{"formula": "TiPtCuAl3", "sg": "Amm2", "case": "(010) surface plane, 5.5 Å film", "xc": "PBE", "vacuum work function [eV]": 4.1}
{"formula": "Mg5In", "sg": "P-62m", "case": "(10-10) surface, 19.2 Å film", "xc": "r2SCAN", "vacuum work function [eV]": 3.5}
{"formula": "NbMoSe4", "case": "Ga substituting for Nb in a sheet, 16.7% Ga", "xc": "LDA", "vacuum work function [eV]": 5.7}
{"formula": "ZrSeTe", "sg": "P3m1", "case": "sheet, 5 layers", "xc": "r2SCAN", "remark": "doubtful", "vacuum work function [eV]": 5.0}
{"formula": "VReSi4", "sg": "C2/m", "case": "(100) surface plane, 19.1 Å film", "xc": "PBEsol", "vacuum work function [eV]": 4.5}
{"formula": "fcc Ir", "sg": "Fm-3m", "case": "(001) surface, 7.7 Å film", "xc": "PBEsol", "vacuum work function [eV]": 5.7, "lab value": "work function 5.67 eV (fcc, single crystal, (001) face)"}
{"formula": "Ga2TeSe", "case": "neutral Ga vacancy defect (site 2 of 6) in a sheet, 36-atom cell", "xc": "SCAN", "vacuum work function [eV]": 5.4}
{"formula": "LaScSi", "sg": "I4/mmm", "case": "(100) surface plane, 8.7 Å film", "xc": "WC", "vacuum work function [eV]": 2.1}